DFT results

At the PET-OMat-S+D3(BJ) (machine-learned potential) level, Mo4SSe7 [Cm] shows an average volume per atom of 19.5 Å³/atom.